Compound  Symmetry  Method  Result
MgAl2Se4  R-3m  r2SCAN+rVV10  coefficient of thermal expansion (CTE) in the a direction at room temperature 8.6 ppm/°C; thermal expansion coefficient along the b axis at room temperature 8.6 ppm/°C; axial thermal expansivity αc at room temperature 8.9 ppm/°C
MnP-type PtGe  No. 62  r2SCAN  temperature coefficient of resistivity at room temperature 0.35 % per K; volume resistivity at 77 K 4.5 μΩ·cm; ρ_wire (8 nm, 300 K, best of three axes) 34 μΩ·cm; current-weighted MFP at room temperature 8.9 nm; Drude lifetime τD at room temperature 11 fs; κel at room temperature from the Wiedemann–Franz relation 33 W m-1 K-1